DFT results

compound  space group  theory  result
Cu2 Mg1 Ti1  Fm-3m, No. 225  r2SCAN  nearest neighbours (Mg–Cu) 2.65 Å; nearest neighbours (Ti–Cu) 2.65 Å
Ce1 La1 O2 Te1  I4mm, No. 107  r2SCAN  electrons per atom (filled shells, Te 5p) 4.7; band centre from the valence band top (filled shells, Te 5p) -2.73 eV